{"compound": "bare TiN(100)", "system": "surface Ti atom (bonded to 5 N, and to C of the adsorbate; 0.1 Å below the adsorbate-free surface's top heavy atom; one of 2 alike) beside intact adsorbed CoCp(CO)2, coverage 0.86 per nm²", "method": "RPBE ΔSCF on r2SCAN+rVV10 geometries", "remark": "its lab check passed, but had no case like this; partly dissociated, with a bond stretched by over 18%", "EB(Ti 2p3/2) − EB(substrate Ti 2p3/2) [eV]": 0.08}
{"compound": "clean C54 TiSi2(001) surface", "system": "surface Ti atom (bonded to 8 Si, and to C and Co of the adsorbate; level with the adsorbate-free surface's top heavy atom) beside reacted CoCp(CO)2 (split into C5H5Co (on Si and Ti), CO (on Ti) and CO (on Si and Ti)), surface concentration Γ = 0.64 nm⁻²", "method": "r2SCAN ΔSCF on r2SCAN+rVV10 geometries", "remark": "its lab check passed, but had no case like this; the thin slab distorts; the surface is metastable, as it has a lower form; other products may be lower", "EB(Ti 2p3/2) − EB(substrate Ti 2p3/2) [eV]": 0.27, "Ti 2p3/2 BE shift from the substrate line (initial-state part only) [eV]": 0.45, "core-hole screening contribution to the Ti 2p3/2 BE shift relative to the substrate signal [eV]": -0.18}